Calculated properties

Within B2GP-PLYP-D3(BJ)//ωB97X-D3(BJ), the gas-phase dissociative ionization e⁻ + FeBr2 → FeBr⁺ + Br + 2 e⁻ (remark: not checked against measurements) is found to have a 0 K thermochemical limit for the reaction of 11.89 eV.